First-principles data

formula  method  remark  work of separation [J/m²]  work of adhesion (at most twice the metal's surface energy) [J/m²]  contact angle [degrees]
MgCO3(10−14) covered by Pd(111)  r2SCAN+rVV10  this method failed a lab check: a work of adhesion's change between two substrates  0.64  0.64  132